Simulation summary

We ran r2SCAN on the (010) monoclinic Sc6SbSe5 surface (No. 12) (17.4 Å thick film) and found that its E_vac − EF is 3.05 eV. We ran r2SCAN on the (10-10) trigonal Nb4V2Mo3 surface (No. 164) (7.8 Å thick film) and found that its E_vac − EF is 3.83 eV.